TaN, (10-10) film, about 8 Å thick by PBEsol => lattice constant a 2.945 Å, lattice constant b 5.573 Å, mean distance to the nearest neighbour 2.138 Å, height between the outermost atoms 6.370 Å
InGaAsSb (space group R3m), Be substituting for Ga, 1 in 7 by LDA => lattice constant a 4.193 Å, lattice constant c 21.23 Å, mean distance from the doped site to its 4 nearest neighbours 2.377 Å, change in volume per atom -2.742 %
Sb2S3 (space group No. 166) by PBE+D3(BJ) => lattice constant a 3.876 Å, lattice constant c 27.11 Å, density 4.797 g/cm³, mean distance to the nearest neighbour 2.703 Å, mean spacing of the layers 9.038 Å; vs measured: Sb2S3 (orthorhombic, Pnma): density = 4.64 g/cm³
CrSiTe3 (space group R-3) by rev-vdW-DF2 => lattice constant a 6.813 Å, lattice constant c 20.41 Å; vs measured: a = 6.758 Å (hexagonal)
TaNb5As3P3 (space group C2) by PBEsol => lattice constant a 4.786 Å, lattice constant b 11.44 Å, lattice constant c 7.545 Å
HfGeO4 (space group P2/c) by PBEsol => lattice constant a 5.443 Å, lattice constant b 5.468 Å, lattice constant c 5.616 Å, density 7.125 g/cm³, mean distance to the nearest neighbour 1.923 Å, β of the conventional cell 118.5 °
ordered Zr0.5Ti0.5O2 (space group No. 51), point defect Nb_{Ti}, on 1 of 8 sublattice sites by PBEsol => lattice constant a 3.905 Å, lattice constant b 3.892 Å, lattice constant c 10.14 Å, mean distance from the doped site to its 6 nearest neighbours 1.990 Å, change in volume per atom 0.826 %
YSc2InN4 (space group No. 119), point defect Zn_{In}, on 1 of 4 sublattice sites by PBE => lattice constant a 4.655 Å, lattice constant c 9.343 Å, mean distance from the doped site to its 6 nearest neighbours 2.368 Å, change in volume per atom -0.926 %
InAlPBi (space group No. 6), point defect Se_{Bi} (next to 1 Al and 3 In), on 1 of 8 sublattice sites by r²SCAN => lattice constant a 6.194 Å, lattice constant b 4.213 Å, lattice constant c 8.570 Å, mean distance from the doped site to its 4 nearest neighbours 2.714 Å, change in volume per atom -1.879 %
HfOTe (space group P3m1), N substituting for O, 25% N by r²SCAN => lattice constant a 3.506 Å, lattice constant c 5.985 Å, mean distance from the doped site to its 3 nearest neighbours 2.080 Å
MgHg2Zn3S6 (space group Cm) by PBE => lattice constant a 20.82 Å, lattice constant b 3.984 Å, lattice constant c 6.565 Å
ordered Cd0.75Zn0.25Se (space group No. 156) by PBEsol => lattice constant a 4.216 Å, lattice constant c 13.90 Å
CdB4Sn (space group Pmmm) by r²SCAN => lattice constant a 3.154 Å, lattice constant b 4.062 Å, lattice constant c 5.463 Å
Ir2Pd (space group No. 139), point defect Ag_{Ir}, on 1 of 18 sublattice sites by PBE => lattice constant a 2.756 Å, lattice constant c 11.75 Å, mean distance from the doped site to its 12 nearest neighbours 2.770 Å, change in volume per atom 0.633 %
SrTiO3 (space group No. 127) by PBEsol => lattice constant a 5.509 Å, lattice constant c 3.896 Å
AgI (space group No. 225) by LDA => lattice constant a 5.906 Å